Simulation summary

Formula, Case, Method, Remark, Result
Si-terminated (112) slab of tetragonal MoSi₂ with Pd substituted at one Si site 2.5 Å below the surface, -, RPBE on rescaled rev-vdW-DF2 geometries, the same calculation in rev-vdW-DF2 missed its lab check on pure metals, substitutional energy of Pd at the Si site (μ_Pd and μ_Si from the pure solids) 1.75 eV; segregation energy E_seg with respect to the same type of site at a depth of 4.4 Å (negative if this site is favoured) -0.47 eV
Ni-terminated δ-Ni₂Si(100) with Cu substituted for one Ni atom 4.4 Å below the surface, "crystal axes b, a, c in order of increasing length", r2SCAN+rVV10 on rescaled rev-vdW-DF2 geometries, the same calculation in rev-vdW-DF2 missed its lab check on pure metals; the clean slab may be magnetic, "ΔE for host + Cu(s) → host with Cu replacing one Ni + Ni(s, ferromagnetic) 0.71 eV"
F in place of one Ta atom 0.8 Å below the Si-terminated TaSi2(10-12) surface, F relaxes off the site, BEEF-vdW on rescaled rev-vdW-DF2 geometries, "the same calculation in rev-vdW-DF2 missed its lab check on pure metals; metastable, as the impurity lies lower away from the site", "F-for-Ta substitutional energy with μ(F) = E(HF, gas) − ½E(H₂, gas) and μ(Ta) = E(solid Ta) per atom 1.54 eV; segregation energy E_seg with respect to the same type of site at a depth of 4.2 Å (negative if this site is favoured) -3.00 eV"
Pt on W's site in amorphous W2N, mean over sites, RPBE on r2SCAN geometries, not checked against measurements; a learned potential made the glass, substitutional formation energy referenced to bulk Pt and bulk W -0.50 eV
one Mg atom filling a single Al vacancy 2.5 Å beneath the Al/Sc-terminated (111) facet of Al₃Sc, -, RPBE on rescaled rev-vdW-DF2 geometries, the same calculation in rev-vdW-DF2 missed its lab check on pure metals, substitutional energy of Mg at the Al site (μ_Mg and μ_Al from the pure solids) 0.63 eV; segregation energy E_seg with respect to the same type of site at a depth of 4.9 Å (negative if this site is favoured) 0.07 eV
As_Rh in the outermost atomic layer of Rh(111), -, RPBE on rescaled rev-vdW-DF2 geometries, the same calculation in rev-vdW-DF2 missed its lab check on pure metals, substitution energy E_sub with AsH₃ gas minus 3/2 H₂ as the As reservoir and solid Rh as the Rh reservoir -1.68 eV; segregation energy E_seg with respect to the same type of site at a depth of 4.3 Å (negative if this site is favoured) -1.35 eV
one Nb atom filling a single Ni vacancy 4.0 Å beneath the Ni/Si-terminated (111) facet of NiSi, "crystal axes b, a, c in order of increasing length", r2SCAN+rVV10 on rescaled rev-vdW-DF2 geometries, the same calculation in rev-vdW-DF2 missed its lab check on pure metals, "ΔE for host + Nb(s) → host with Nb replacing one Ni + Ni(s, ferromagnetic) 1.79 eV"
Ta(110) with one Ta atom 2.2 Å below the surface replaced by Co, -, r2SCAN+rVV10 on rescaled rev-vdW-DF2 geometries, "the same calculation in rev-vdW-DF2 missed its lab check on pure metals; its moment differs between functionals, so its structure may too", substitutional formation energy referenced to ferromagnetic solid Co and to solid Ta 0.30 eV